Computed values

* 3C-SiC (F-43m), interstitial H, 3C polytype, charge 0, spin 1/2, about Cs symmetry, nucleus: Si with 4 C at 1.87 to 1.90 Å, 2.71 Å from the atom with the most spin, mean of 3 alike: PBEsol on HSE06 geometries (remark: this charge is never the stable one; the cell is far too small for this state; the isotropic part lacks core polarization) ²⁹Si isotropic hyperfine coupling constant -5.49 MHz, axial component b of the ²⁹Si hyperfine tensor (A∥ = a + 2b) -0.48 MHz
* β-trisilicon tetranitride, V_N–V_Si pair, charge 0, spin 1/2, on the N site with 3 Si at a mean 1.73 Å, about Cs symmetry, nucleus: Si with 4 N at 1.70 to 1.77 Å, 3.41 Å from the atom with the most spin, mean of 2 alike: PBEsol on HSE06 geometries (remark: the isotropic part lacks core polarization) ²⁹Si isotropic hyperfine coupling constant 2.18 MHz, axial component b of the ²⁹Si hyperfine tensor (A∥ = a + 2b) -0.29 MHz
* elemental silicon, Sn_Si–V_Si pair, charge -1, spin 1/2, about C2h symmetry, nucleus: Si with 4 Si at 2.36 to 2.39 Å, 3.93 Å from the atom with the most spin, mean of 4 alike: HSE06 hybrid DFT (remark: sensitive to the k-mesh; the isotropic part lacks core polarization) ²⁹Si isotropic hyperfine coupling constant -8.62 MHz, axial component b of the ²⁹Si hyperfine tensor (A∥ = a + 2b) -1.67 MHz
* alpha-quartz SiO2 (P3221), Cu on Si's site, charge 0, spin 3/2, about C2 symmetry, nucleus: Si with 4 O at 1.61 to 1.63 Å, 3.11 Å from the atom with the most spin, mean of 2 alike, the higher in isotropic coupling's size of 2 such: PBEsol on HSE06 geometries (remark: the isotropic part lacks core polarization) ²⁹Si isotropic hyperfine coupling constant 1.70 MHz, axial component b of the ²⁹Si hyperfine tensor (A∥ = a + 2b) -0.92 MHz
* orthorhombic disilicon dinitride oxide (Cmc21), O_N–V_N pair, charge -1, spin 1/2, about C1 symmetry, nucleus: Si with 1 O at 1.70 Å, 1 N at 1.88 Å and 2 Si at 2.25 to 2.36 Å, with the most spin: PBEsol on HSE06 geometries (remark: the isotropic part lacks core polarization) ²⁹Si isotropic hyperfine coupling constant -427 MHz, axial component b of the ²⁹Si hyperfine tensor (A∥ = a + 2b) -22.4 MHz